Computed values

Task: estimate the MACE-MPA-0 (machine-learned potential) result for C<sub>8</sub>Hf<sub>3</sub>Ta<sub>3</sub>W<sub>2</sub> (space group P2/m).
Answer: Voigt–Reuss–Hill shear modulus 204.9 GPa, Young's modulus E in the Hill approximation 512.7 GPa, highest Γ-point phonon frequency of the simulation cell 709.6 cm^-1, E<sub>mix</sub> (ref. Ta<sub>3</sub>WC<sub>4</sub> and Hf<sub>3</sub>WC<sub>4</sub>, both R-3m) -22.47 meV/atom, ν (Hill average) 0.251 and isotropic aggregate V<sub>P</sub> 6.633 km/s

Q: What does PET-OMat-S (machine-learned potential) give for CoNi4Cu2 (space group C2/m)?
A: The Voigt–Reuss–Hill shear modulus is 81.03 GPa, the Young's modulus E in the Hill approximation is 212.3 GPa, the highest Γ-point phonon frequency of the simulation cell is 270.2 cm^-1, the E<sub>mix</sub> (ref. Co<sub>5</sub>Cu<sub>2</sub> and Ni<sub>5</sub>Cu<sub>2</sub>, both C2/m) is -4.039 meV/atom, the ν (Hill average) is 0.310 and the isotropic aggregate V<sub>P</sub> is 5.706 km/s.

Task: estimate the SevenNet-l3i5 (machine-learned potential) result for BaScIrO6 (space group P312).
Answer: Voigt–Reuss–Hill shear modulus 26.08 GPa, Young's modulus E in the Hill approximation 69.30 GPa, elastic stiffness constant C<sub>11</sub> 133.3 GPa, elastic stiffness constant C<sub>12</sub> 77.86 GPa, elastic stiffness constant C<sub>13</sub> 43.03 GPa and elastic stiffness constant C<sub>33</sub> 68.27 GPa

Task: estimate the GGA-PBEsol result for As<sub>6</sub>BaSr<sub>8</sub> (space group R-3).
Answer: Voigt–Reuss–Hill shear modulus 16.99 GPa, Young's modulus E in the Hill approximation 43.76 GPa, elastic stiffness constant C<sub>11</sub> 67.72 GPa and elastic stiffness constant C<sub>12</sub> 30.02 GPa

Q: What does PET-OMat-S (machine-learned potential) give for Mg<sub>4</sub>N<sub>4</sub>V (space group P-43m)?
A: The Voigt–Reuss–Hill shear modulus is 75.89 GPa, the Young's modulus E in the Hill approximation is 189.7 GPa, the elastic stiffness constant C<sub>11</sub> is 239.0 GPa, the elastic stiffness constant C<sub>12</sub> is 69.85 GPa, the elastic stiffness constant C<sub>44</sub> is 70.60 GPa and the ν (Hill average) is 0.250.

Q: What does PET-OMat-S (machine-learned potential) give for AlCuNi<sub>2</sub>Te<sub>4</sub> (space group I-4)?
A: The Voigt–Reuss–Hill shear modulus is 9.70 GPa, the Young's modulus E in the Hill approximation is 27.58 GPa, the highest Γ-point phonon frequency of the simulation cell is 280.6 cm^-1, the E<sub>mix</sub> (ref. Cu<sub>3</sub>AlTe<sub>4</sub> and Ni<sub>3</sub>AlTe<sub>4</sub>, both I-42m) is 3.613 meV/atom, the ν (Hill average) is 0.422 and the isotropic aggregate V<sub>P</sub> is 3.508 km/s.

Task: estimate the GGA-PBEsol result for CoHf<sub>3</sub>Si<sub>3</sub> (space group C2/m).
Answer: Voigt–Reuss–Hill shear modulus 103.1 GPa, Young's modulus E in the Hill approximation 258.2 GPa and ν (Hill average) 0.252

Task: estimate the GGA-PBEsol result for CsKAgSb (space group Ama2).
Answer: Voigt–Reuss–Hill shear modulus 6.45 GPa, Young's modulus E in the Hill approximation 17.18 GPa, ν (Hill average) 0.332, isotropic aggregate V<sub>P</sub> 2.385 km/s and v<sub>t</sub> (polycrystal) 1.197 km/s

Q: What does PET-MAD-S 1.6 (machine-learned potential) give for Hf<sub>3</sub>V<sub>2</sub>W<sub>4</sub> (space group Immm)?
A: The Voigt–Reuss–Hill shear modulus is 65.05 GPa, the Young's modulus E in the Hill approximation is 171.2 GPa, the highest Γ-point phonon frequency of the simulation cell is 248.0 cm^-1, the E<sub>mix</sub> (ref. Hf<sub>5</sub>W<sub>4</sub> and V<sub>5</sub>W<sub>4</sub>, both I4/mmm) is 0.105 meV/atom, the ν (Hill average) is 0.316 and the isotropic aggregate V<sub>P</sub> is 4.049 km/s.

Task: estimate the PET-OMat-S (machine-learned potential) result for Fe<sub>3</sub>Ir (space group Pmmn).
Answer: Voigt–Reuss–Hill shear modulus 74.93 GPa, Young's modulus E in the Hill approximation 205.3 GPa, ν (Hill average) 0.370, isotropic aggregate V<sub>P</sub> 5.416 km/s, v<sub>t</sub> (polycrystal) 2.463 km/s and elastic Debye temperature θ<sub>D</sub> 360.1 K

Task: estimate the PET-OMat-S (machine-learned potential) result for Sc2MnGe2 (space group P4/mbm) (remark: not the ground state).
Answer: Voigt–Reuss–Hill shear modulus 64.83 GPa, Young's modulus E in the Hill approximation 154.5 GPa, elastic stiffness constant C<sub>11</sub> 150.7 GPa, elastic stiffness constant C<sub>12</sub> 30.88 GPa, elastic stiffness constant C<sub>13</sub> 60.61 GPa and elastic stiffness constant C<sub>33</sub> 149.3 GPa

Task: estimate the PET-OMat-S (machine-learned potential) result for CoMo<sub>2</sub>W<sub>2</sub> (space group Cm).
Answer: Voigt–Reuss–Hill shear modulus 84.73 GPa, Young's modulus E in the Hill approximation 227.1 GPa, ν (Hill average) 0.340, isotropic aggregate V<sub>P</sub> 5.071 km/s, v<sub>t</sub> (polycrystal) 2.495 km/s and elastic Debye temperature θ<sub>D</sub> 337.5 K

Task: estimate the GFN1-xTB (tight binding) result for Ge<sub>6</sub>PbSi<sub>4</sub>Sn (space group C2).
Answer: Voigt–Reuss–Hill shear modulus 31.91 GPa, Young's modulus E in the Hill approximation 83.19 GPa, highest Γ-point phonon frequency of the simulation cell 340.6 cm^-1, ν (Hill average) 0.303, isotropic aggregate V<sub>P</sub> 4.838 km/s and v<sub>t</sub> (polycrystal) 2.570 km/s

Q: What does PET-OMat-S (machine-learned potential) give for Nb6Co2BiSb (space group Pm)?
A: The Voigt–Reuss–Hill shear modulus is 51.27 GPa, the Young's modulus E in the Hill approximation is 136.6 GPa, the highest Γ-point phonon frequency of the simulation cell is 336.7 cm^-1, the E<sub>mix</sub> (ref. Nb<sub>3</sub>CoBi and Nb<sub>3</sub>CoSb, both P21/m) is 3.073 meV/atom, the ν (Hill average) is 0.333 and the isotropic aggregate V<sub>P</sub> is 4.752 km/s.

Q: What does PET-OMat-S (machine-learned potential) give for Ga5Al3As4Sb4 (space group Cm)?
A: The Voigt–Reuss–Hill shear modulus is 32.40 GPa, the Young's modulus E in the Hill approximation is 80.67 GPa, the ν (Hill average) is 0.245 and the theoretical Vickers hardness (H<sub>v</sub>, empirical model) is 4.893 GPa.

Q: What does SevenNet-l3i5 (machine-learned potential) give for NiO<sub>3</sub>Pt (space group R-3) (remark: not the ground state)?
A: The Voigt–Reuss–Hill shear modulus is 54.86 GPa, the Young's modulus E in the Hill approximation is 147.3 GPa, the elastic stiffness constant C<sub>11</sub> is 263.8 GPa, the elastic stiffness constant C<sub>12</sub> is 132.8 GPa, the elastic stiffness constant C<sub>13</sub> is 112.8 GPa and the elastic stiffness constant C<sub>33</sub> is 187.7 GPa.

Task: estimate the PET-OMat-S (machine-learned potential) result for Al<sub>2</sub>Fe<sub>5</sub> (space group R-3m).
Answer: Voigt–Reuss–Hill shear modulus 68.62 GPa, Young's modulus E in the Hill approximation 177.0 GPa, elastic stiffness constant C<sub>11</sub> 279.8 GPa, elastic stiffness constant C<sub>12</sub> 91.53 GPa, elastic stiffness constant C<sub>13</sub> 51.91 GPa and elastic stiffness constant C<sub>33</sub> 310.4 GPa

Q: What does MACE-MPA-0 (machine-learned potential) give for C<sub>2</sub>Ge<sub>2</sub>Si<sub>3</sub>Sn (space group Fmm2) (remark: doubtful: it relaxed to a cell whose proportions differ from the given one's by over 8%)?
A: The Voigt–Reuss–Hill shear modulus is 27.81 GPa, the Young's modulus E in the Hill approximation is 75.89 GPa, the ν (Hill average) is 0.364, the isotropic aggregate V<sub>P</sub> is 5.302 km/s, the v<sub>t</sub> (polycrystal) is 2.448 km/s and the elastic Debye temperature θ<sub>D</sub> is 321.6 K.

Q: What does MACE-MPA-0 (machine-learned potential) give for FeLiO<sub>6</sub>Ti<sub>2</sub> (space group R3) (remark: not the ground state)?
A: The Voigt–Reuss–Hill shear modulus is 61.49 GPa, the Young's modulus E in the Hill approximation is 160.2 GPa, the elastic stiffness constant C<sub>11</sub> is 246.9 GPa, the elastic stiffness constant C<sub>12</sub> is 106.2 GPa, the elastic stiffness constant C<sub>13</sub> is 69.06 GPa and the elastic stiffness constant C<sub>33</sub> is 236.1 GPa.

Task: estimate the r²SCAN result for CuS<sub>2</sub>Zn (space group P-4m2).
Answer: Voigt–Reuss–Hill shear modulus 25.73 GPa, Young's modulus E in the Hill approximation 69.95 GPa, ν (Hill average) 0.359, isotropic aggregate V<sub>P</sub> 5.189 km/s, v<sub>t</sub> (polycrystal) 2.431 km/s and elastic Debye temperature θ<sub>D</sub> 308.6 K

Task: estimate the r²SCAN result for FeIr<sub>4</sub>Zn (space group P4/mmm) (remark: not the ground state; doubtful).
Answer: Voigt–Reuss–Hill shear modulus 117.5 GPa, Young's modulus E in the Hill approximation 305.6 GPa, elastic stiffness constant C<sub>11</sub> 497.9 GPa, elastic stiffness constant C<sub>12</sub> 147.0 GPa, elastic stiffness constant C<sub>13</sub> 176.0 GPa and elastic stiffness constant C<sub>33</sub> 330.8 GPa

Task: estimate the EAM (force field) result for Mo<sub>2</sub>Ta<sub>5</sub> (space group C2/m).
Answer: Voigt–Reuss–Hill shear modulus 79.40 GPa, Young's modulus E in the Hill approximation 211.2 GPa, ν (Hill average) 0.330, isotropic aggregate V<sub>P</sub> 4.558 km/s, v<sub>t</sub> (polycrystal) 2.296 km/s and elastic Debye temperature θ<sub>D</sub> 296.5 K

Task: estimate the SevenNet-l3i5 (machine-learned potential) result for CsIO<sub>6</sub>Ti (space group P312).
Answer: Voigt–Reuss–Hill shear modulus 20.17 GPa, Young's modulus E in the Hill approximation 53.25 GPa, elastic stiffness constant C<sub>11</sub> 130.4 GPa, elastic stiffness constant C<sub>12</sub> 66.40 GPa, elastic stiffness constant C<sub>13</sub> 16.79 GPa and elastic stiffness constant C<sub>33</sub> 52.05 GPa

Q: What does PET-MAD-S 1.6 (machine-learned potential) give for ordered Al<sub>0.5</sub>In<sub>0.5</sub>N (space group Cmmm)?
A: The Voigt–Reuss–Hill shear modulus is 75.46 GPa, the Young's modulus E in the Hill approximation is 196.3 GPa, the E<sub>mix</sub> (ref. AlN and InN, both P42/mnm) is 41.83 meV/atom, the ν (Hill average) is 0.301, the theoretical Vickers hardness (H<sub>v</sub>, empirical model) is 11.39 GPa and the isotropic aggregate V<sub>P</sub> is 7.077 km/s.

Task: estimate the rVV10 result for Ga<sub>2</sub>InTe<sub>3</sub> (space group Cm).
Answer: Voigt–Reuss–Hill shear modulus 13.82 GPa, Young's modulus E in the Hill approximation 34.91 GPa and ν (Hill average) 0.263

Q: What does GGA-PBEsol give for SrMgZnF6 (space group P312)?
A: The Voigt–Reuss–Hill shear modulus is 29.04 GPa, the Young's modulus E in the Hill approximation is 76.94 GPa, the highest Γ-point phonon frequency of the simulation cell is 444.7 cm^-1, the E<sub>mix</sub> (ref. SrZn<sub>2</sub>F<sub>6</sub> and SrMg<sub>2</sub>F<sub>6</sub>, both P-31m) is 0.234 meV/atom, the ν (Hill average) is 0.325 and the isotropic aggregate V<sub>P</sub> is 5.377 km/s.

Q: What does EAM (force field) give for CoTi<sub>2</sub>W (space group Cmmm)?
A: The Voigt–Reuss–Hill shear modulus is 63.04 GPa, the Young's modulus E in the Hill approximation is 167.9 GPa, the elastic stiffness constant C<sub>11</sub> is 224.1 GPa, the elastic stiffness constant C<sub>12</sub> is 133.5 GPa, the elastic stiffness constant C<sub>13</sub> is 147.3 GPa and the elastic stiffness constant C<sub>33</sub> is 194.2 GPa.

Task: estimate the MACE-MPA-0 (machine-learned potential) result for IrRh2Co4 (space group C2/m).
Answer: Voigt–Reuss–Hill shear modulus 115.9 GPa, Young's modulus E in the Hill approximation 298.3 GPa, ν (Hill average) 0.287, isotropic aggregate V<sub>P</sub> 5.715 km/s, v<sub>t</sub> (polycrystal) 3.122 km/s and elastic Debye temperature θ<sub>D</sub> 444.9 K

Q: What does EAM (force field) give for Mo<sub>3</sub>Ti<sub>4</sub> (space group R-3m)?
A: The Voigt–Reuss–Hill shear modulus is 65.48 GPa, the Young's modulus E in the Hill approximation is 171.4 GPa, the elastic stiffness constant C<sub>11</sub> is 255.1 GPa, the elastic stiffness constant C<sub>12</sub> is 105.0 GPa, the elastic stiffness constant C<sub>13</sub> is 87.19 GPa and the elastic stiffness constant C<sub>33</sub> is 272.9 GPa.

Q: What does r2SCAN+D3(BJ) give for Te2P2S (space group C2/m)?
A: The Voigt–Reuss–Hill shear modulus is 26.05 GPa, the Young's modulus E in the Hill approximation is 64.05 GPa and the ν (Hill average) is 0.229.

Task: estimate the MACE-MPA-0 (machine-learned potential) result for GaPbIO6 (space group P312).
Answer: Voigt–Reuss–Hill shear modulus 40.71 GPa, Young's modulus E in the Hill approximation 104.9 GPa, elastic stiffness constant C<sub>11</sub> 180.3 GPa, elastic stiffness constant C<sub>12</sub> 85.69 GPa, elastic stiffness constant C<sub>13</sub> 40.87 GPa and elastic stiffness constant C<sub>33</sub> 99.12 GPa

Q: What does MACE-MPA-0 (machine-learned potential) give for Mo<sub>2</sub>V<sub>9</sub> (space group C2/m)?
A: The Voigt–Reuss–Hill shear modulus is 36.98 GPa, the Young's modulus E in the Hill approximation is 104.5 GPa and the ν (Hill average) is 0.413.